Simulation summary

With r2SCAN, we obtain for Ta$_{4}$Nb$_{3}$Pd (No. 123) a bare Drude plasma energy of 5.75 eV, a minimum unscreened ħω_p over polarizations of 4.59 eV, an energy of the lowest plasmon mode of 13.65 eV, a localized surface plasmon resonance quality factor −ε$_{1}$/ε$_{2}$ at 633 nm of 0.43, a solar energy absorption of an opaque layer of 33 % and a VLT (10 nm film) of 23 %.